Calculated properties

[HSE06 on r2SCAN geometries] a-InGaZnO4 cooled at a rate of 270 × 10¹² K/s, O atom (bonded to 1 In and 2 Ga; 3.75 Å from the defect) at interstitial H (charge -1; as a hydroxyl; nearest metals Zn at 2.5 Å, In at 2.7 Å, Ga at 2.9 Å, In at 3.0 Å and In at 3.0 Å) (remark: such values missed their lab check; a learned potential made the glass; it may ionize in a larger cell; metals trap two of the electrons, and in HSE06 such forms are almost never as stable as charge +1): quadrupole coupling C_Q of ¹⁷O = 4.84 MHz